Simulation summary

Compound & Method & Remark & Result \\
\hline
surface reaction OOH_ads → OH_ads + O_ads on single-crystal Ru(0001) & r2SCAN+rVV10//rev-vdW-DF2 & the same calculation in rev-vdW-DF2 missed its lab check; a bond is so stretched that an adsorbate may be little more than its pieces; the path may not begin at the reactant's pose; no saddle was found on the path & activation energy along the proposed path, from the adsorbed reactant 0.00 eV \\
surface reaction AlHBr_ads → AlH_ads + Br_ads on single-crystal Mo(110) & r2SCAN+rVV10//rev-vdW-DF2 & the same calculation in rev-vdW-DF2 missed its lab check; a bond is so stretched that an adsorbate may be little more than its pieces; no saddle, as the path falls straight to the products & activation energy along the proposed path, from the adsorbed reactant 0.06 eV \\
the reaction Ir(CH2CHCH2)3* → Ir(CH2CHCH2)2(CH2CHCH)* + H* on Ir(111) & rev-vdW-DF2 & this method missed its lab check; the barrier may be too low, as DFT didn't follow the whole path; no saddle, as the path falls straight to the products & activation energy along the proposed path, from the adsorbed reactant 0.26 eV; highest energy on the proposed pathway, relative to the vapor-phase reactant -1.10 eV \\
reaction Mo(CH3C(CH2)(CH3)N)((CH3)3CN)* → Mo((CH3)3CN)* + CH3C(CH2)(CH3)N* on Si-terminated tetragonal MoSi2(112) & rev-vdW-DF2 & this method missed its lab check; a much lower path may exist; no saddle, and the path may rise further & activation energy along the proposed path, from the adsorbed reactant 1.11 eV \\
surface reaction SiH$_2$Cl$_2$(ads) → SiHCl$_2$(ads) + H(ads) on C49-TiSi$_2$(021) with Si termination (lattice parameters a < c < b) & r2SCAN+rVV10//rev-vdW-DF2 & the same calculation in rev-vdW-DF2 missed its lab check; no saddle was found on the path & activation energy along the proposed path, from the adsorbed reactant 0.05 eV; highest energy on the proposed pathway, relative to the vapor-phase reactant -0.28 eV \\
elementary step AlHCl* + * → AlH* + Cl* on Al$_3$Ta(110) with Al termination & r2SCAN+rVV10//rev-vdW-DF2 & the same calculation in rev-vdW-DF2 missed its lab check; no saddle was found on the path; the top lies below the separated reactants or products & activation energy along the proposed path, from the adsorbed reactant 0.53 eV \\
the reaction Ru(CH3)Cl(CO)3* → RuCl(CO)3* + CH3* on Al-terminated RuAl(100) & RPBE//rev-vdW-DF2 & no saddle, as the path falls straight to the products & activation energy along the proposed path, from the adsorbed reactant 0.29 eV \\
the reaction RhH(PF3)3* → RhH(PF3)2* + PF3* on Rh(111) & r2SCAN+rVV10//rev-vdW-DF2 & the same calculation in rev-vdW-DF2 missed its lab check; no saddle was found on the path; the slab's lower magnetic state isn't used & activation energy along the proposed path, from the adsorbed reactant 0.01 eV \\
CH$_3$CH(CH$_2$)CH$_3$ transfer from adsorbed Al(CH$_3$CH(CH$_2$)CH$_3$)2Br to the Al-terminated Al$_3$Ti(110) surface to leave adsorbed Al(CH$_3$CH(CH$_2$)CH$_3$)Br & rev-vdW-DF2 & this method missed its lab check; no saddle, as the path falls straight to the products; the top lies below the separated reactants or products & activation energy along the proposed path, from the adsorbed reactant -0.08 eV; highest energy on the proposed pathway, relative to the vapor-phase reactant -1.50 eV \\
the reaction Al(EtCp)(CH3)2* → Al(CH3)2* + (EtCp)* on Al/Ni-terminated NiAl(110) & RPBE//rev-vdW-DF2 & no saddle was found on the path; the reactant is unbound in this method, so this means little; the top lies below the separated reactants or products & activation energy along the proposed path, from the adsorbed reactant -0.01 eV \\
the reaction SiClN(CH3)2* → SiN(CH3)2* + Cl* on Si-terminated CoSi2(111) & r2SCAN+rVV10//rev-vdW-DF2 & the same calculation in rev-vdW-DF2 missed its lab check; no saddle was found on the path & activation energy along the proposed path, from the adsorbed reactant 0.72 eV \\